Calculated properties

In experiments on NdVO4 (I41/amd), a = 7.331, c = 6.436 Å (zircon, powder XRD Rietveld). PBE+U predicts that NdVO4 in I41/amd has a lattice parameter a of 7.436 Å and a unit cell dimension c of 6.501 Å.
GGA-PBEsol predicts that cubic ZrOS has a compression modulus of 144 GPa.
LDA gives Li2AuP in P63/mmc (ε_biax = +2.4% in the (0001) plane, all other strains zero) a density of states within about 0.2 eV of the Fermi energy of 0.073 states/eV per atom.
r²SCAN predicts that CoNi2F6 in P42/mnm has a maximum spin magnetic moment on a single atom of 2.750 μ_B.